DFT results

According to r²SCAN, Pd5Ag3 (Cmmm, no. 65) has a volume of 15.7 Å³ per atom.
According to r²SCAN, Cu2InSe2S (Cc, no. 9) has a volume of 21.8 Å³ per atom.
According to r²SCAN, Y5SbBi4 (I4/m) has a volume of 31.2 Å³ per atom.
At the MACE-MPA-0 (machine-learned potential) level, Co2RuNiCu3 (Fmm2) shows a volume of 11.9 Å³ per atom.